Task: estimate the r2SCAN result for orthorhombic TmOsB4 in Pbam.
Answer: Drude plasma frequency 2.99 eV, square root of the mean-square Fermi velocity 5.00 ×10⁵ m/s, electrical resistivity times electron MFP 29.5 ×10⁻¹⁶ Ω m², lowest plasma frequency ω_p 2.71 eV, largest intraband plasma frequency 3.12 eV and product of bulk resistivity and mean free path (ρ_0λ) along the optimal axis 25.9 ×10⁻¹⁶ Ω m²

Task: estimate the r2SCAN result for Hf2Ti4Ge3C3 in C2/c.
Answer: Drude plasma frequency 3.50 eV, square root of the mean-square Fermi velocity 4.14 ×10⁵ m/s, electrical resistivity times electron MFP 18.4 ×10⁻¹⁶ Ω m², lowest plasma frequency ω_p 2.72 eV, largest intraband plasma frequency 3.85 eV and product of bulk resistivity and mean free path (ρ_0λ) along the optimal axis 15.9 ×10⁻¹⁶ Ω m²

Q: What does r2SCAN+rVV10 give for Sr2AlSnTe5 in Cmc21?
A: The Drude plasma frequency is 1.76 eV, the square root of the mean-square Fermi velocity is 3.81 ×10⁵ m/s, the electrical resistivity times electron MFP is 65.0 ×10⁻¹⁶ Ω m², the lowest plasma frequency ω_p is 0.70 eV, the largest intraband plasma frequency is 2.20 eV and the product of bulk resistivity and mean free path (ρ_0λ) along the optimal axis is 39.2 ×10⁻¹⁶ Ω m².

Q: What does r2SCAN give for SrPd3Ge2 in Imma?
A: The Drude plasma frequency is 3.36 eV, the square root of the mean-square Fermi velocity is 4.39 ×10⁵ m/s, the electrical resistivity times electron MFP is 20.9 ×10⁻¹⁶ Ω m², the lowest plasma frequency ω_p is 2.81 eV, the largest intraband plasma frequency is 3.78 eV and the product of bulk resistivity and mean free path (ρ_0λ) along the optimal axis is 17.2 ×10⁻¹⁶ Ω m².

Q: What does r2SCAN give for orthorhombic ZrRhCu in Cmcm?
A: The Drude plasma frequency is 3.89 eV, the square root of the mean-square Fermi velocity is 3.78 ×10⁵ m/s, the electrical resistivity times electron MFP is 13.7 ×10⁻¹⁶ Ω m², the lowest plasma frequency ω_p is 3.62 eV, the largest intraband plasma frequency is 4.05 eV and the product of bulk resistivity and mean free path (ρ_0λ) along the optimal axis is 12.4 ×10⁻¹⁶ Ω m².

Q: What does r2SCAN give for tetragonal Sc4Pb2N in I4/mmm?
A: The Drude plasma frequency is 2.02 eV, the square root of the mean-square Fermi velocity is 2.24 ×10⁵ m/s, the electrical resistivity times electron MFP is 28.9 ×10⁻¹⁶ Ω m², the lowest plasma frequency ω_p is 1.86 eV, the largest intraband plasma frequency is 2.10 eV and the product of bulk resistivity and mean free path (ρ_0λ) along the optimal axis is 26.8 ×10⁻¹⁶ Ω m².

Q: What does r2SCAN give for monoclinic WNi5Rh6 in C2/m?
A: The Drude plasma frequency is 4.40 eV, the square root of the mean-square Fermi velocity is 2.98 ×10⁵ m/s, the electrical resistivity times electron MFP is 8.46 ×10⁻¹⁶ Ω m², the lowest plasma frequency ω_p is 3.76 eV, the largest intraband plasma frequency is 4.95 eV and the product of bulk resistivity and mean free path (ρ_0λ) along the optimal axis is 6.73 ×10⁻¹⁶ Ω m².

Q: What does r2SCAN give for orthorhombic La3Al2Si2 in Immm?
A: The Drude plasma frequency is 2.09 eV, the square root of the mean-square Fermi velocity is 3.24 ×10⁵ m/s, the electrical resistivity times electron MFP is 40.7 ×10⁻¹⁶ Ω m², the lowest plasma frequency ω_p is 0.90 eV, the largest intraband plasma frequency is 3.15 eV and the product of bulk resistivity and mean free path (ρ_0λ) along the optimal axis is 19.7 ×10⁻¹⁶ Ω m².

Q: What does r2SCAN give for tetragonal Pd5CdP in P4/mmm?
A: The Drude plasma frequency is 4.54 eV, the square root of the mean-square Fermi velocity is 6.44 ×10⁵ m/s, the electrical resistivity times electron MFP is 16.0 ×10⁻¹⁶ Ω m², the lowest plasma frequency ω_p is 4.42 eV, the largest intraband plasma frequency is 4.78 eV and the product of bulk resistivity and mean free path (ρ_0λ) along the optimal axis is 13.2 ×10⁻¹⁶ Ω m².

Task: estimate the r2SCAN+rVV10 result for Rb2Cu2VTe4 in C222.
Answer: Drude plasma frequency 1.25 eV, square root of the mean-square Fermi velocity 2.53 ×10⁵ m/s, electrical resistivity times electron MFP 80.5 ×10⁻¹⁶ Ω m², lowest plasma frequency ω_p 0.52 eV, largest intraband plasma frequency 1.54 eV and product of bulk resistivity and mean free path (ρ_0λ) along the optimal axis 51.4 ×10⁻¹⁶ Ω m²

Task: estimate the r2SCAN result for tetragonal MgGa6Al in P4/mmm.
Answer: Drude plasma frequency 7.10 eV, square root of the mean-square Fermi velocity 10.6 ×10⁵ m/s, electrical resistivity times electron MFP 10.7 ×10⁻¹⁶ Ω m², lowest plasma frequency ω_p 6.70 eV, largest intraband plasma frequency 7.29 eV and product of bulk resistivity and mean free path (ρ_0λ) along the optimal axis 10.2 ×10⁻¹⁶ Ω m²

Q: What does r2SCAN give for rhombohedral Sr2Cu12Zn5 in R-3m?
A: The Drude plasma frequency is 5.01 eV, the square root of the mean-square Fermi velocity is 6.20 ×10⁵ m/s, the electrical resistivity times electron MFP is 12.9 ×10⁻¹⁶ Ω m², the lowest plasma frequency ω_p is 4.79 eV, the largest intraband plasma frequency is 5.42 eV and the product of bulk resistivity and mean free path (ρ_0λ) along the optimal axis is 11.3 ×10⁻¹⁶ Ω m².

Task: estimate the r2SCAN result for hexagonal Ca6RhGa2 in P-62m.
Answer: Drude plasma frequency 2.44 eV, square root of the mean-square Fermi velocity 4.03 ×10⁵ m/s, electrical resistivity times electron MFP 39.8 ×10⁻¹⁶ Ω m², lowest plasma frequency ω_p 1.90 eV, largest intraband plasma frequency 3.25 eV and product of bulk resistivity and mean free path (ρ_0λ) along the optimal axis 27.0 ×10⁻¹⁶ Ω m²

Q: What does r2SCAN give for hexagonal LaRh6Si3Sb in P-6m2?
A: The Drude plasma frequency is 3.34 eV, the square root of the mean-square Fermi velocity is 3.95 ×10⁵ m/s, the electrical resistivity times electron MFP is 19.3 ×10⁻¹⁶ Ω m², the lowest plasma frequency ω_p is 3.04 eV, the largest intraband plasma frequency is 3.87 eV and the product of bulk resistivity and mean free path (ρ_0λ) along the optimal axis is 14.1 ×10⁻¹⁶ Ω m².

Task: estimate the r2SCAN result for FePt2Cu in Pmmm.
Answer: Drude plasma frequency 6.42 eV, square root of the mean-square Fermi velocity 6.81 ×10⁵ m/s, electrical resistivity times electron MFP 9.26 ×10⁻¹⁶ Ω m², lowest plasma frequency ω_p 5.64 eV, largest intraband plasma frequency 7.17 eV and product of bulk resistivity and mean free path (ρ_0λ) along the optimal axis 6.57 ×10⁻¹⁶ Ω m²

Q: What does r2SCAN give for Ba2PdGa4Ge3 in P-4m2?
A: The Drude plasma frequency is 2.94 eV, the square root of the mean-square Fermi velocity is 4.76 ×10⁵ m/s, the electrical resistivity times electron MFP is 31.0 ×10⁻¹⁶ Ω m², the lowest plasma frequency ω_p is 1.52 eV, the largest intraband plasma frequency is 3.44 eV and the product of bulk resistivity and mean free path (ρ_0λ) along the optimal axis is 23.6 ×10⁻¹⁶ Ω m².

Task: estimate the r2SCAN result for monoclinic Mg16AuZn12 in Cm.
Answer: Drude plasma frequency 4.15 eV, square root of the mean-square Fermi velocity 6.16 ×10⁵ m/s, electrical resistivity times electron MFP 19.3 ×10⁻¹⁶ Ω m², lowest plasma frequency ω_p 3.87 eV, largest intraband plasma frequency 4.32 eV and product of bulk resistivity and mean free path (ρ_0λ) along the optimal axis 18.3 ×10⁻¹⁶ Ω m²

Q: What does r2SCAN give for tetragonal VMo2 in I4/mmm?
A: The Drude plasma frequency is 7.12 eV, the square root of the mean-square Fermi velocity is 7.70 ×10⁵ m/s, the electrical resistivity times electron MFP is 8.08 ×10⁻¹⁶ Ω m², the lowest plasma frequency ω_p is 6.89 eV, the largest intraband plasma frequency is 7.23 eV and the product of bulk resistivity and mean free path (ρ_0λ) along the optimal axis is 7.89 ×10⁻¹⁶ Ω m².

Task: estimate the r2SCAN result for Pd5Pt6Al in Cmmm.
Answer: Drude plasma frequency 5.19 eV, square root of the mean-square Fermi velocity 3.47 ×10⁵ m/s, electrical resistivity times electron MFP 7.58 ×10⁻¹⁶ Ω m², lowest plasma frequency ω_p 4.51 eV, largest intraband plasma frequency 5.77 eV and product of bulk resistivity and mean free path (ρ_0λ) along the optimal axis 6.31 ×10⁻¹⁶ Ω m²

Task: estimate the r2SCAN result for monoclinic ScNiP in P21/m.
Answer: Drude plasma frequency 1.33 eV, square root of the mean-square Fermi velocity 2.21 ×10⁵ m/s, electrical resistivity times electron MFP 66.3 ×10⁻¹⁶ Ω m², lowest plasma frequency ω_p 0.96 eV, largest intraband plasma frequency 1.64 eV and product of bulk resistivity and mean free path (ρ_0λ) along the optimal axis 42.4 ×10⁻¹⁶ Ω m²

Task: estimate the r2SCAN+rVV10 result for monoclinic SrCaPd in P21/m.
Answer: Drude plasma frequency 2.79 eV, square root of the mean-square Fermi velocity 4.43 ×10⁵ m/s, electrical resistivity times electron MFP 30.6 ×10⁻¹⁶ Ω m², lowest plasma frequency ω_p 2.54 eV, largest intraband plasma frequency 3.06 eV and product of bulk resistivity and mean free path (ρ_0λ) along the optimal axis 26.6 ×10⁻¹⁶ Ω m²

Q: What does r2SCAN give for rhombohedral RhPt2Au in R-3m?
A: The Drude plasma frequency is 6.61 eV, the square root of the mean-square Fermi velocity is 5.16 ×10⁵ m/s, the electrical resistivity times electron MFP is 7.12 ×10⁻¹⁶ Ω m², the lowest plasma frequency ω_p is 5.64 eV, the largest intraband plasma frequency is 7.05 eV and the product of bulk resistivity and mean free path (ρ_0λ) along the optimal axis is 6.10 ×10⁻¹⁶ Ω m².

Q: What does r2SCAN give for orthorhombic Au5Zn3 in Immm?
A: The Drude plasma frequency is 7.95 eV, the square root of the mean-square Fermi velocity is 12.1 ×10⁵ m/s, the electrical resistivity times electron MFP is 9.68 ×10⁻¹⁶ Ω m², the lowest plasma frequency ω_p is 7.65 eV, the largest intraband plasma frequency is 8.10 eV and the product of bulk resistivity and mean free path (ρ_0λ) along the optimal axis is 9.09 ×10⁻¹⁶ Ω m².

Task: estimate the r2SCAN result for orthorhombic SrIrPdAl5 in Imm2.
Answer: Drude plasma frequency 4.73 eV, square root of the mean-square Fermi velocity 6.40 ×10⁵ m/s, electrical resistivity times electron MFP 14.8 ×10⁻¹⁶ Ω m², lowest plasma frequency ω_p 3.75 eV, largest intraband plasma frequency 5.56 eV and product of bulk resistivity and mean free path (ρ_0λ) along the optimal axis 11.0 ×10⁻¹⁶ Ω m²